ZnHg3SSeTe2 [Fmm2]
functional: r2SCAN
energy of mixing from Zn4SSeTe2 and Hg4SSeTe2 in the P-4m2 structure: 3.096 meV/atom